First-principles data

HISS gives Co3NiCu10 (C2, No. 5) a density of states N(E) averaged over approximately E_F ± 0.4 eV of 0.237 states/eV per atom, a spin polarisation in the vicinity of the Fermi level of -9.73 % and a largest local spin magnetic moment μ_spin of 1.953 Bohr magnetons. GGA-PBEsol gives Hf4ZrC5 (I4/mmm, No. 139) an incompressibility of 247 GPa. LDA+U predicts that a (111)-oriented slab of Cs2MnBr6 (approximately 12 Å thick, indexed in the ordered unit cell, with Tl on the outermost Cs sites) has a net magnetization of 0.33 μ_B/atom. BEEF-vdW predicts that BaSr2Ag3O6 (C2/m, No. 12) has a volume per atom of 16.3 Å³ per atom. GGA-PBEsol predicts that Cd2ZnS2Te (Cm, No. 8) has a lattice parameter along the a axis of 7.171 angstrom, a unit cell dimension b of 4.150 angstrom, a lattice constant c of 10.39 angstrom, a volumetric mass density of 5.175 g/cm³, a ⟨d_NN⟩ of 2.511 angstrom and a mean bond length at the S site for 4-fold coordination of 2.505 angstrom. GGA-PBEsol gives W2Mo2Ni (P1, No. 1) a volume per atom of 14.7 Å³ per atom. HSEsol predicts that a (100)-oriented InSnBi surface (I4mm, No. 107) (3.6 Å thick layer) has a density of states N(E) averaged over approximately E_F ± 0.2 eV of 0.471 states/eV per atom. GGA-PBEsol gives the Mg_Al⁰ defect in Ca3Mg2Al (P2/m, No. 10) (48-atom cell, chemical potentials of the pure elements) a formation energy of 0.24 eV. HSE gives the P_Si defect (site 13 of 13) in Ge2Si13C (Cm, No. 8) (sublattice concentration 1/39) (remark: doubtful: it includes the strain energy of another functional's geometry) a substitutional energy of 0.07 eV. GGA-PBEsol predicts that a (100)-oriented Ir8Pd surface (I4/mmm, No. 139) (8.1 Å thick layer) has an E_surf of 3.36 J/m^2. r²SCAN predicts that Cl substituting for Te in Sc7Te (Cmcm) (1 in 4) has a lattice parameter along the a axis of 3.582 angstrom, a unit cell dimension b of 11.59 angstrom, a lattice constant c of 18.55 angstrom, an average bond length at the dopant site (11 nearest neighbors) of 3.105 angstrom and a volumetric strain based on volume per atom of -1.317 %. r²SCAN predicts that the Al_Ni defect in K2PdNiH6 (P-3m1, No. 164) (sublattice concentration 1/6) has a substitutional energy of 0.52 eV. GGA-PBEsol predicts that TiTa2WN4 (P3m1, No. 156) has an incompressibility of 348 GPa. r2SCAN+SOC gives Sr2LaRh (R3m, No. 160) a density of states N(E) averaged over approximately E_F ± 0.2 eV of 0.704 states/eV per atom and a ⟨v_F⟩ of 2.728 10⁵ m/s. r2SCAN-L predicts that Hf7TaC6N2 (Cm) has a density of states N(E) averaged over approximately E_F ± 0.4 eV of 0.209 states/eV per atom. r2SCAN+SOC predicts that the V_La⁰ defect (12-fold site) in La2Pd5Si2 (P4/mmm, No. 123) (periodic cell with 36 atoms) has a density of states N(E) averaged over approximately E_F ± 0.4 eV of 0.508 states/eV per atom.